r²SCAN predicts that Ta6Ru5Pd [Immm] has an ε′(633 nm) of 5.9 and an imaginary part of the dielectric constant at a wavelength of 633 nm of 27.
r²SCAN gives Ti3FeRh2 [#65] an ε′(633 nm) of 2.7 and an imaginary part of the dielectric constant at a wavelength of 633 nm of 24.
r2SCAN+U predicts that Fr3NpF7 [#8] has a NN Np–F separation of 2.21 angstrom and a NN Fr–F separation of 2.97 angstrom.
r2SCAN+rVV10 gives Pt2Bi3Te [#4] a zz component of the Te electric-field-gradient tensor in its principal axis system of -8.92 ×10²¹ V/m² and a tellurium electric field gradient (EFG) asymmetry parameter of 0.03.
r2SCAN+rVV10 predicts that C14H14CoN2O4 [#2] has a Pugh's ratio B/G of 2.30, a speed of sound (longitudinal) of 4.34 km s⁻¹, a S-wave velocity V_S of 2.28 km s⁻¹, an average sound velocity of 2.55 km s⁻¹, a T_Debye of 359 K and a minimum lattice thermal conductivity of 1.1 W/mK.
r2SCAN+U shifted to the HSE06 gap gives V6O7F5 [P1] a computed excess of the optical onset over the energy gap of 0.08 eV, a threshold energy for direct absorption of 10 per micrometer of 1.49 eV, an α_dir(589 nm) of 25 per μm and a theoretical maximum power conversion efficiency of a 0.5 μm thick solar cell from direct absorption of 30.4 %.
r²SCAN gives Y(HCO2)3 (yttrium triformate) [#160] an electron occupation of the 2p subshell per oxygen atom of 4.7 and a centroid of the occupied O 2p PDOS (E_VBM = 0) of -3.22 eV.
r2SCAN+rVV10 gives KAg3Te2 [C2/m] an electron effective mass at 6° from c* of 0.11 m_0, an effective mass m_n* for electrons 6° away from the a axis of 0.23 m_0 and a m_e*[010] of 0.25 m_0.
r2SCAN shifted to the HSE06 gap gives SrCuInS3 [#63] a RI (long-wavelength limit) of 2.58, an ion-clamped dielectric constant of 6.64, a RI at 589 nm of 2.82, a static electronic birefringence of 0.060, a birefringence at a wavelength of 589 nm of 0.100 and a threshold energy for direct absorption of 1 per micrometer of 1.75 eV.
r²SCAN predicts that Y2NiAl3 [#194] has an ε′(633 nm) of 3.3 and an imaginary part of the dielectric constant at a wavelength of 633 nm of 21.
HSE06 gives Nb4VS8 [#194] a computed bandgap energy of 0.0 eV.
r2SCAN+rVV10 predicts that Na2U2PuSe6 [#12] has a magnetisation μ_0M of 0.37 T.